Task: estimate the PBEsol on HSE06 geometries result for a vacancy of O in HfO2 [Pca21] (charge +1, spin 1/2, on the O site with 3 Hf at a mean 2.10 Å, about C1 symmetry, nucleus: O with 3 Hf at 2.01 to 2.19 Å, 3.73 Å from the atom with the most spin) (remark: the electron may be partly the host's own).
Answer: isotropic hyperfine parameter a for ¹⁷O -6.91 MHz, ¹⁷O axial hyperfine parameter b with A∥ = a + 2b -1.95 MHz, ¹⁷O nuclear quadrupole coupling e²Qq/h 1.62 MHz and spin-up minus spin-down electron count in the atom's Voronoi cell 0.036 electrons

Q: What does PBEsol on HSE06 geometries give for Si on Zn's site next to a vacancy of Zn in wurtzite ZnO [P63mc] (charge +2, spin 1, about Cs symmetry, nucleus: O with 3 Zn at 1.88 to 1.92 Å, 3.44 Å from the atom with the most spin)?
A: The isotropic hyperfine parameter a for ¹⁷O is -4.57 MHz, the ¹⁷O axial hyperfine parameter b with A∥ = a + 2b is -8.17 MHz, the ¹⁷O nuclear quadrupole coupling e²Qq/h is 1.67 MHz and the spin-up minus spin-down electron count in the atom's Voronoi cell is 0.118 electrons.

Task: estimate the DD-PBE0 on HSE06 geometries result for a C_Si-Vac_O pair in low quartz (O2Si) (charge +1, spin 1/2, about C1 symmetry, nucleus: O with 2 Si at 1.62 Å, 1.62 Å from the atom with the most spin, the lower in isotropic coupling's size of 2 such) (remark: this charge is never the stable one).
Answer: isotropic hyperfine parameter a for ¹⁷O -87.0 MHz, ¹⁷O axial hyperfine parameter b with A∥ = a + 2b -7.09 MHz, ¹⁷O nuclear quadrupole coupling e²Qq/h -5.54 MHz and spin-up minus spin-down electron count in the atom's Voronoi cell 0.051 electrons

Q: What does DD-PBE0 on HSE06 geometries give for a C_Al center in α-Al2O3 [R-3c] (charge 0, spin 1/2, about C3 symmetry, nucleus: O with 3 Al at 1.76 to 1.86 Å, 2.63 Å from the atom with the most spin, mean of 3 alike)?
A: The isotropic hyperfine parameter a for ¹⁷O is -5.52 MHz, the ¹⁷O axial hyperfine parameter b with A∥ = a + 2b is -2.31 MHz, the ¹⁷O nuclear quadrupole coupling e²Qq/h is 3.40 MHz and the spin-up minus spin-down electron count in the atom's Voronoi cell is 0.014 electrons.

Q: What does r2SCAN on HSE06 geometries give for a Mn_Ga center in monoclinic Ga2O3 (charge +1, spin 3/2, on the Ga site with 6 O at a mean 2.00 Å, about Cs symmetry, nucleus: O with 2 Ga at 1.87 Å and 1 Mn at 1.89 Å, 1.89 Å from the atom with the most spin) (remark: in a test radical the isotropic part was over 25% off the all-electron value)?
A: The isotropic hyperfine parameter a for ¹⁷O is -1.45 MHz and the ¹⁷O axial hyperfine parameter b with A∥ = a + 2b is 2.47 MHz.